Simulation summary

With r²SCAN+SOC, we obtain for LaZnPS (R-3m) an orientationally averaged effective hole mass (harmonic average) of 0.463 m_0.

With DFT-r2SCAN, we obtain for tetragonal PbCsCl₂Br(101) surface (No. 127) (thickness t = 9.4 Å) a specific surface energy of 0.2 J m-2.

With DFT-PBEsol, we obtain for monoclinic MnTiO₄(001) surface (No. 13) (thickness t = 7.3 Å) (remark: not the ground state) a specific surface energy of 1.4 J m-2.

With DFT-PBEsol, we obtain for monoclinic Pd₈As₂P(100) surface (No. 12) (thickness t = 6.7 Å) a DOS near EF (about ±0.2 eV) of 0.445 states/eV per atom.